1. reaction [Mo(H₂O)₆]³⁺ + SO₄²⁻ ⇌ [Mo(SO₄)(H₂O)₅]⁺ + H₂O in aqueous solution, ligand, in any protonation state: sulfate: r2SCAN-D4/SMD//B3LYP-D4 with no outer waters (remark: the same calculation in ωB97M-V/SMD missed its lab check; the method's mean absolute error on like measurements is 10.1 log units) log10 of the association constant at 25 °C 19.3